Computed values

When a (1 0 0)-oriented Zn$_{5}$S$_{2}$Se$_{2}$Te surface (I$\bar{4}$m2, No. 119) (8.1-Å-thick slab) is calculated with PBE, the electron affinity is 3.78 eV.

When a sheet of MoSSe (P-3m1) (1 layer) is calculated with PBEsol (remark: doubtful), the electron affinity is 4.39 eV.

We ran PBE on a (1 1 0)-oriented chalcopyrite AgGaS$_{2}$ surface (I$\bar{4}$2d, No. 122) (6.1-Å-thick slab) and found that its electron affinity is 4.12 eV.

We ran LDA on a (1 1 0)-oriented Pb$_{5}$S$_{4}$Se surface (I4/mmm, No. 139) (8.8-Å-thick slab) and found that its electron affinity is 3.87 eV.

When a (1 1 1)-oriented antifluorite Na$_{2}$O surface (12.8-Å-thick slab) is calculated with PBE, the electron affinity is 1.03 eV.

When the (11-20) surface of Mg3ZnO4 (P3m1) (4.8 Å film) is calculated with PBE0@PBE, the electron affinity is 2.30 eV.

When a two-dimensional crystal of Sb$_{2}$SeTe$_{2}$ (R3m, No. 160) (2L) is calculated with HSE06@PBE (remark: doubtful), the electron affinity is 4.73 eV.

We ran r2SCAN+D4 on a two-dimensional crystal of orthorhombic Bi$_{2}$Se$_{3}$ (2L) and found that its electron affinity is 4.23 eV.